We ran B2GP-PLYP-D3(BJ)//ωB97X-D3(BJ) on the gas-phase dissociative electron attachment e⁻ + AlMe3 → AlMe2 + CH3⁻ (remark: not checked against measurements) and found that its reaction threshold energy from thermochemistry at 0 K is 3.49 eV.